Computed values

Calculations on hexagonal Lu1 Mg3 Rb1 Se5 (space group P63mc) with r²SCAN+rVV10 yield an average sound velocity v_m of 2.32 km/s, a max. P-wave velocity V_P over all directions of 4.39 km/s, a slowest speed of sound in any crystal direction of 1.80 km/s, a polycrystalline acoustic impedance of 17.8 MRayl and an amorphous limit of the lattice thermal conductivity at 300 K from the Cahill model of 0.48 W/(m·K).

Calculations on cubic barium zirconate with DFT-r2SCAN yield an average sound velocity v_m of 4.47 km/s, a max. P-wave velocity V_P over all directions of 7.19 km/s, a slowest speed of sound in any crystal direction of 3.84 km/s, a polycrystalline acoustic impedance of 42.9 MRayl and an amorphous limit of the lattice thermal conductivity at 300 K from the Cahill model of 1.14 W/(m·K).

Calculations on tetragonal O1 Sb2 Sc4 (space group I4/mmm) with DFT-PBE (remark: metallic, and in good metals electrons carry most of the heat) yield an average sound velocity v_m of 2.92 km/s, a max. P-wave velocity V_P over all directions of 5.94 km/s, a slowest speed of sound in any crystal direction of 2.26 km/s, a polycrystalline acoustic impedance of 26.4 MRayl and an amorphous limit of the lattice thermal conductivity at 300 K from the Cahill model of 0.72 W/(m·K).

Calculations on rhombohedral As2 Ge1 Te4 (space group R-3m) with r²SCAN+rVV10 yield an average sound velocity v_m of 2.25 km/s, a max. P-wave velocity V_P over all directions of 4.25 km/s, a slowest speed of sound in any crystal direction of 1.65 km/s, a polycrystalline acoustic impedance of 22.1 MRayl and an amorphous limit of the lattice thermal conductivity at 300 K from the Cahill model of 0.46 W/(m·K).